Calculated properties

Crystal  Space group  Case  Theory  Result  experiment
orthorhombic Co2Cu4AgAl  Pmm2  -  OFR2  net magnetic moment 0.26 μB/atom  -
rhombohedral triiron carbide  R-3c  UUD spin structure  LDA  net magnetic moment 0.33 μB/atom  Fe3C (cementite, Pnma): saturation moment per atom = 1.2 μB (291 K, average per Fe atom at 18 C)
orthorhombic Y2Ga4AlBN8  Amm2  -  HSE06  onset of strong absorption (10 per μm) 3.768 eV; reflectance at 589 nm 18.34 %; refractive index at 589 nm 2.498; extinction coefficient at 589 nm 0.000; refractive index at 193 nm 2.897; extinction coefficient at 193 nm 1.291  -
FeNi2Ga  I4/mmm  on the lattice of FePt2Ga  PBEsol+DMFT  theoretical band gap 0.00 eV  -